Computed values

- GeHfO8PbSi (space group P-1, No. 2): SevenNet-0 (machine-learned potential) bulk modulus B 192 GPa